Computed values

We ran r2SCAN+rVV10//rev-vdW-DF2 on Rh(EtCp)(CO) adsorbed on Rh(111) (remark: the same calculation in rev-vdW-DF2 missed its lab check; the slab's lower magnetic state isn't used) and found that its formation energy (against Rh(s), CH4(g), H2O(g) and H2(g)) is 7.46 eV.

When SiClCH2CHCH2/NiSi(111) with mixed Ni/Si termination is calculated with rev-vdW-DF2 (remark: this method missed its lab check; the surface itself rearranges), the formation energy (against CH4(g), SiH4(g), HCl(g) and H2(g)) is 0.00 eV.